{"formula": "intermetallic Ti2Fe4Al3", "sg": "R-3m", "xc": "GGA-PBEsol", "calculated energy gap [eV]": 0.0}
{"formula": "K2SnAs2Se6", "sg": "P-3", "xc": "r2SCAN+rVV10", "calculated energy gap [eV]": 1.0}
{"formula": "BaBAsO5", "sg": "P3121", "xc": "HSE", "calculated energy gap [eV]": 5.8}
{"formula": "ScGa3N4", "sg": "Cm", "xc": "HSE", "calculated energy gap [eV]": 3.4}
{"formula": "Ag2GeTeS2", "sg": "Cc", "xc": "HSE", "calculated energy gap [eV]": 1.1}
{"formula": "BeB2C2", "sg": "Pmmn", "xc": "HSE", "calculated energy gap [eV]": 1.1}
{"formula": "SrH2", "sg": "Fm-3m", "xc": "r²SCAN", "calculated energy gap [eV]": 1.2}
{"formula": "sodium platinum germanide NaPt6Ge4", "sg": "P-6m2", "xc": "r²SCAN", "calculated energy gap [eV]": 0.0}